Crystal  System  Theory  Electron affinity (EA) [eV]
MoSe2  2D sheet  DFT (PBEsol)  3.77